First-principles data

Task: estimate the r²SCAN result for AlYGaSn (Pmmm).
Answer: ⟨vF⟩ 7.436 10⁵ m/s, direction-averaged ωp 5.879 eV and directionally averaged resistivity–mean free path product 14.66 10⁻¹⁶ Ω m²

Task: estimate the HSE12 result for SrMgCuGa (R3m) (remark: doubtful).
Answer: ⟨vF⟩ 6.146 10⁵ m/s

Q: What does WC give for NbRuNiCu (Pmmm)?
A: The ⟨vF⟩ is 3.739 10⁵ m/s.

Q: What does optPBE-vdW give for HfCd (P4/nmm) (remark: doubtful)?
A: The ⟨vF⟩ is 4.475 10⁵ m/s.

Task: estimate the HSEsol result for SnP3 (Pmm2) (remark: doubtful).
Answer: ⟨vF⟩ 9.053 10⁵ m/s

Q: What does TPSS give for Nb3Pd (P4/mmm)?
A: The ⟨vF⟩ is 3.703 10⁵ m/s and the relative energy vs. the Pm-3n polymorph is 45.77 meV/atom.

Task: estimate the r²SCAN result for B2 MnPd (Pm-3m) (biaxially strained by -1.2% in the (001) plane) (remark: not the ground state; doubtful).
Answer: ⟨vF⟩ 5.753 10⁵ m/s and energy relative to the unstrained structure -5.549 meV/atom

Q: What does GGA-PBEsol give for SrLa (P4/nmm) (remark: doubtful)?
A: The ⟨vF⟩ is 1.780 10⁵ m/s.

Task: estimate the HISS result for LaAlSi (P-6m2) (remark: doubtful).
Answer: ⟨vF⟩ 4.716 10⁵ m/s

Task: estimate the r²SCAN result for Ir3Li (P4/mmm).
Answer: ⟨vF⟩ 4.873 10⁵ m/s, direction-averaged ωp 6.519 eV, basal-plane Drude plasma energy ħω_p 7.041 eV, bare c-axis plasma frequency ωp,c 5.324 eV, directionally averaged resistivity–mean free path product 7.074 10⁻¹⁶ Ω m² and bulk resistivity × MFP, basal plane 6.338 10⁻¹⁶ Ω m²

Task: estimate the r²SCAN result for Y2PdAg (P4/mmm).
Answer: ⟨vF⟩ 6.161 10⁵ m/s

Task: estimate the GGA-PBEsol result for TaNb3 (P2/m) (constrained to the TaMo3 lattice) (remark: doubtful).
Answer: ⟨vF⟩ 4.683 10⁵ m/s